Simulation summary

We ran hybrid DFT (HSE06) on the (001) face of YCoGe2 (space group Cmcm, #63) (d_slab = 6.1 Å) and found that its mean density of states in a window of roughly ±0.2 eV centred on EF is 0.347 states/eV per atom.